First-principles data

Calculations on Ge3 P7 Se3 (P21, monoclinic) with HSE06 yield a calculated band gap of 0.58 eV.